- CdRb₂SeSO₆ (R3̄m), R3̄m configuration, 0% heteroatomic pairs: MACE-MPA-0+D3(BJ) (machine-learned potential) atomic volume 17.0 Å³ per atom
- AgAuTa₂ (Pmmm): WC atomic volume 17.1 Å³ per atom